Computed values

1. amorphous In-Ga-Zn oxide (In:Ga:Zn = 3:1:2), O atom (bonded to 3 In and 1 Zn; 2.48 Å from the defect) at an O vacancy holding two H (charge 0; as two H on metals; the missing O was bonded to 2 In and 1 Ga; nearest metals Ga at 1.8 Å, In at 2.1 Å, In at 2.4 Å, Ga at 3.4 Å and Zn at 3.5 Å): r²SCAN (remark: not checked against measurements; a learned potential made the glass; with the core hole its sign may differ) ΔE$_B$(O 1s, initial state) with respect to the pristine-film O average -0.14 eV, change in the atom's initial-state O 1s binding energy on introducing the defect 0.37 eV
2. gas-phase dissociative ionization e⁻ + HfF4(NMe3) → HfF3(NMe3) + F⁺ + 2 e⁻: B2GP-PLYP-D3(BJ)//ωB97X-D3(BJ) (remark: not checked against measurements) thermochemical threshold at 0 K 24.44 eV
3. on-surface decomposition Co(CH$_3$N(CH$_2$)CH$_2$CH$_2$N(CH$_3$)CH$_3$)* → Co* + CH$_3$N(CH$_2$)CH$_2$CH$_2$N(CH$_3$)CH$_3$* over Co/Si-terminated CoSi(100): harmonic transition-state theory on rev-vdW-DF2 (remark: this method missed its lab check on barriers; DFT didn't follow the whole path) log10 k$_{fwd}$ (s⁻¹) at 200 °C -9.0, log10 k$_{fwd}$ (s⁻¹) at 300 °C -5.2, log10 k$_{fwd}$ (s⁻¹) at 400 °C -2.5, log10 of the reverse rate constant in s⁻¹ at 300 °C, per site at unit coverages 2.2
4. H-capped, bilayer-stepped (000$\bar{1}$) surface of the 4H polytype of SiC, band of the bend of SiH bonded to three C (4 modes per cell) at the reacting site before the step H* + H* → H2(g) (at two neighbouring atoms of a step's edge (Si-H and Si-H); with very narrow terraces), 2.6 nm² cell: PBEsol (remark: not checked against measurements; less sure, as it couples to atoms that were held; rough, from few k-points) IR intensity per cell summed over both in-plane directions 820 km/mol